## Be2HgTe4Zn [P3m1, No. 156]
PBEsol results
hole eff. mass (directional harmonic avg.): 0.241 m₀
G_H: 24.26 GPa
Young's modulus E in the Hill approximation: 62.78 GPa
elastic constant C11: 80.82 GPa
elastic constant C12: 33.12 GPa

## Mg2Ga3AlO8 [R3m]
PBEsol results
hole eff. mass (directional harmonic avg.): 1.461 m₀
G_H: 84.77 GPa
Young's modulus E in the Hill approximation: 219.8 GPa
elastic constant C11: 319.9 GPa
elastic constant C12: 127.0 GPa

## CdZn7Te8 [P3m1]
r2SCAN results
hole eff. mass (directional harmonic avg.): 0.378 m₀

## B3GaN2P2 [Imm2, No. 44]
GFN1-xTB (tight binding) results
remark: doubtful
hole eff. mass (directional harmonic avg.): 0.833 m₀

## CaHgI2 [R-3m, No. 166]
TASK results
remark: doubtful
hole eff. mass (directional harmonic avg.): 0.884 m₀

## Ca5MgSe6 [Cm, No. 8]
r2SCAN results
remark: doubtful
hole eff. mass (directional harmonic avg.): 6.216 m₀

## AsGa2In4P3Sb2 [P1, No. 1]
r2SCAN results
remark: doubtful: the gap is so narrow that the bands may be inverted
hole eff. mass (directional harmonic avg.): 0.067 m₀

## Pt4SiSn3Ti4 [P-43m, No. 215]
LAK results
hole eff. mass (directional harmonic avg.): 0.684 m₀

## Mg3STe3Zn [R3m, No. 160]
PBEsol results
hole eff. mass (directional harmonic avg.): 0.390 m₀
G_H: 14.88 GPa
Young's modulus E in the Hill approximation: 40.06 GPa
elastic constant C11: 68.03 GPa
elastic constant C12: 36.27 GPa

## C4Sn2TiZr [P3m1, No. 156]
PBEsol results
hole eff. mass (directional harmonic avg.): 0.501 m₀

## Ba2SrV2O8 [R-3m]
r2SCAN results
hole eff. mass (directional harmonic avg.): 2.586 m₀

## Li2AcBSe3S [Cm]
PBEsol results
hole eff. mass (directional harmonic avg.): 0.606 m₀
G_H: 29.95 GPa
Young's modulus E in the Hill approximation: 76.59 GPa
maximum zone-centre phonon frequency ω_max of the modelled cell: 634.6 cm⁻¹
mixing energy relative to Li2AcBS4 and Li2AcBSe4 in the I-42m structure: 3.050 meV/atom
Hill-averaged Poisson ratio: 0.279

## Ga3N7Sc4 [R3m, No. 160]
r2SCAN results
hole eff. mass (directional harmonic avg.): 0.685 m₀

## Bi2Br2STe [P3m1, No. 156]
LDA results
hole eff. mass (directional harmonic avg.): 0.741 m₀
G_H: 14.40 GPa
Young's modulus E in the Hill approximation: 36.96 GPa
elastic constant C11: 58.98 GPa
elastic constant C12: 23.95 GPa

## N3YZn3 [P6_3/mmc, No. 194]
r2SCAN results
hole eff. mass (directional harmonic avg.): 0.379 m₀

## AgCuHfSe3 [Cmcm, No. 63]
optB88-vdW results
remark: doubtful
hole eff. mass (directional harmonic avg.): 0.314 m₀

## B3N2Sb [R32, No. 155]
rev-vdW-DF2 results
hole eff. mass (directional harmonic avg.): 1.564 m₀
G_H: 29.07 GPa
Young's modulus E in the Hill approximation: 73.70 GPa
elastic constant C11: 279.9 GPa
elastic constant C12: 58.51 GPa

## LiAlI4 [I-4]
N12 results
remark: doubtful: it relaxed to a cell whose proportions differ from the given one's by over 8%
hole eff. mass (directional harmonic avg.): 2.025 m₀
G_H: 1.67 GPa
Young's modulus E in the Hill approximation: 3.77 GPa
elastic constant C11: 3.34 GPa
elastic constant C12: -0.40 GPa

## GeHfIrLi [F-43m, No. 216]
PBEsol results
hole eff. mass (directional harmonic avg.): 0.632 m₀
G_H: 76.51 GPa
Young's modulus E in the Hill approximation: 199.2 GPa
elastic constant C11: 226.8 GPa
elastic constant C12: 138.3 GPa

## AgBiCl6Cs2 double perovskite
mBJ results
hole eff. mass (directional harmonic avg.): 0.503 m₀

## Li2Na2O4Sn [C2/m, No. 12]
TM results
remark: doubtful: the cell isn't fully relaxed
hole eff. mass (directional harmonic avg.): 1.580 m₀

## AcInSe2 [R-3m, No. 166]
PBEsol results
hole eff. mass (directional harmonic avg.): 0.233 m₀
G_H: 17.15 GPa
Young's modulus E in the Hill approximation: 44.56 GPa
elastic constant C11: 62.24 GPa
elastic constant C12: 22.42 GPa

## CaLa2O6Zr [R-3, No. 148]
r2SCAN results
hole eff. mass (directional harmonic avg.): 2.009 m₀
G_H: 57.53 GPa
Young's modulus E in the Hill approximation: 145.6 GPa
elastic constant C11: 225.8 GPa
elastic constant C12: 101.2 GPa

## AlGaN4Sc2 [I-4, No. 82]
AM05 results
hole eff. mass (directional harmonic avg.): 2.696 m₀

## AuCl4Cs5 [I4/mmm, No. 139]
PBEsol results
hole eff. mass (directional harmonic avg.): 0.644 m₀
G_H: 6.20 GPa
Young's modulus E in the Hill approximation: 16.13 GPa
elastic constant C11: 21.41 GPa
elastic constant C12: 14.84 GPa

## Li3NbSeTe3 [R3m, No. 160]
PBEsol results
remark: doubtful: the gap is so narrow that the bands may be inverted
hole eff. mass (directional harmonic avg.): 0.266 m₀

## In3O7P [R3m, No. 160]
LDA results
remark: doubtful
hole eff. mass (directional harmonic avg.): 2.615 m₀

## MgCdZnSe2S [C2]
r2SCAN-L results
hole eff. mass (directional harmonic avg.): 0.428 m₀

## In2Ga4AlAsSb6 [Cm]
HISS results
hole eff. mass (directional harmonic avg.): 0.219 m₀
mixing energy relative to Ga6AlAsSb6 and In6AlAsSb6 in the Imm2 structure: 7.126 meV/atom

## Al4N3P [P-43m, No. 215]
HSE06 results
hole eff. mass (directional harmonic avg.): 0.590 m₀

## ScTaO4 [C2/m]
r2SCAN+D3(BJ)-ATM results
hole eff. mass (directional harmonic avg.): 6.865 m₀

## BrMg2N [R-3m, No. 166]
LDA results
hole eff. mass (directional harmonic avg.): 0.543 m₀
G_H: 56.84 GPa
Young's modulus E in the Hill approximation: 140.3 GPa
elastic constant C11: 217.1 GPa
elastic constant C12: 47.15 GPa